Calculated properties

## ferroelectric orthorhombic HfO2, indium on the hafnium site, total spin moment of 1 μB in the 0 charge state and 0 μB in the -1 charge state
DD-r2SCAN results
remark: the same atoms are lower as another defect; such values missed their lab check
photon energy of vertical emission on electron capture at charge 0, if radiative: 4.51 eV
E_opt (vertical), hole photoionization to the valence band from charge 0: 2.36 eV

## wurtzite GaN (P63mc), B on Ga's site next to a vacancy of N, net spin 0 μB at charge +3 and 1 μB at charge +2
HSE06 results
remark: one charge is never the lowest (negative U); such energies were too low in their lab check
photon energy of vertical emission on electron capture at charge +3, if radiative: 1.27 eV
E_opt (vertical), hole photoionization to the valence band from charge +3: 1.94 eV

## 4H-SiC (P63mc, No. 186), nitrogen–vacancy complex (N_C–Vac_C), C(h) and C(k) sites, total magnetization 1 μ_B (q = 0) and 0 μ_B (q = -1)
DD-r2SCAN results
remark: such values missed their lab check
photon energy of vertical emission on electron capture at charge 0, if radiative: 0.69 eV
vertical optical ionization energy, electron to the conduction band, initial charge state -1: 1.74 eV
vertical luminescence energy for valence-band hole capture, initial defect charge -1: 1.76 eV
E_opt (vertical), hole photoionization to the valence band from charge 0: 2.81 eV

## monoclinic Ga2O3, nitrogen–vacancy complex (N_O–Vac_Ga), Ga site with 4 O neighbours at a mean 1.84 Å and O site with 3 Ga neighbours at a mean 1.87 Å, magnetic moment 1 μ_B at q = -1 and 0 μ_B at q = -2, metastable configuration at q = -2
DD-r2SCAN results
remark: one charge is never the lowest (negative U); the host also self-traps holes; such values missed their lab check
vertical luminescence energy for valence-band hole capture, initial defect charge -2: 2.78 eV